{"formula": "diamond cubic Si", "sg": "Fd-3m", "case": "B on Si's site next to Se on Si's site, charge 0, spin 1/2, about Cs symmetry, nucleus: Si with 4 Si at 2.36 Å, 5.85 Å from the atom with the most spin, mean of 4 alike", "xc": "PBEsol on HSE06 geometries", "remark": "probably depends on the cell's size; the isotropic part lacks core polarization", "Si-29 contact hyperfine constant [MHz]": -15.4, "anisotropic ²⁹Si hyperfine constant b (A∥ = a + 2b) [MHz]": -0.36}
{"formula": "4H-silicon carbide", "sg": "P6₃mc", "case": "(B(C)–Sc(Si)) defect complex, 4H polytype, charge -1, spin 1/2, on the hexagonal site of C and the quasi-cubic site of Si, about Cs symmetry, nucleus: Si with 4 C at 1.88 to 1.89 Å, 3.28 Å from the atom with the most spin", "xc": "PBEsol on HSE06 geometries", "remark": "the isotropic part lacks core polarization", "Si-29 contact hyperfine constant [MHz]": -16.4, "anisotropic ²⁹Si hyperfine constant b (A∥ = a + 2b) [MHz]": -0.69}